Formula  Space group  Case  Functional  Total spin-up minus spin-down population of the La atoms [electrons]  Total spin-up minus spin-down population of the O atoms [electrons]  Total spin-up minus spin-down population of the Y atoms [electrons]
hexagonal La2O3  P-3m1  Y on La's site next to Y on La's site, charge +1, spin 1/2, about Cs symmetry  HSE06  0.00  1.02  -0.02